First-principles data

Q: What does RPBE+D3 give for the (010) surface of In2Al2N3P in Cm (5.3 Å film) (remark: doubtful: it includes the strain energy of another functional's geometry)?
A: The E_surf is 1.31 J/m².

Q: What does EAM (force field) give for L10 FeNi(110) surface (10.5 Å slab)?
A: The E_surf is 1.90 J/m².

Task: estimate the DFT-LDA result for the (100) surface of GaAl5As6 in C2/m (13.4 Å film) (remark: doubtful: it includes the strain energy of another functional's geometry).
Answer: E_surf 0.79 J/m²

Task: estimate the PET-MAD-S 1.6 (machine-learned potential) result for rhombohedral Y2O3(0001) surface in R-3c (10.1 Å slab).
Answer: E_surf 1.65 J/m²
In the lab, Y2O3 (cubic, Ia-3) shows a mean surface energy of 1.66 J/m² (surface enthalpy).

Task: estimate the PET-OMat-S (machine-learned potential) result for the (110) surface of CsRbCl2 in P4/mmm (13.5 Å film).
Answer: E_surf 0.08 J/m²

Task: estimate the r²SCAN result for rhombohedral Ni2LaSi(11-20) surface in R-3m (6.0 Å slab).
Answer: E_surf 1.55 J/m²

Q: What does BLYP+D3 give for the (010) surface of InGaAlP3 in Imm2 (7.9 Å film) (remark: doubtful: it includes the strain energy of another functional's geometry)?
A: The E_surf is 0.96 J/m².

Q: What does MACE-MPA-0+D3(BJ) (machine-learned potential) give for orthorhombic CrYO3(100) surface in Pnma (11.1 Å slab) (remark: not the ground state)?
A: The E_surf is 1.81 J/m².

Task: estimate the rigid-ion Morse (force field) result for monoclinic ordered Ge0.5Si0.5O2(100) surface in C2/m (4.4 Å slab) (remark: doubtful).
Answer: E_surf 1.45 J/m²

Q: What does PET-OMat-S (machine-learned potential) give for orthorhombic WTa(100) surface in Cmmm (11.1 Å slab)?
A: The E_surf is 3.28 J/m².

Q: What does GGA-PBE give for L12 Zn3Ti(111) surface (8.9 Å slab) (remark: doubtful: it includes the strain energy of another functional's geometry)?
A: The E_surf is 1.46 J/m².

Task: estimate the PET-OMat-S (machine-learned potential) result for the (0001) surface of Zr3CN in R-3 (21.1 Å film).
Answer: E_surf 2.62 J/m²